DFT results

VZnCd2Ga3 in C2/m / r2SCAN / mean distance from Zn to its 10 nearest neighbours: 2.808 Å / mean distance from Cd to its 10 nearest neighbours: 2.823 Å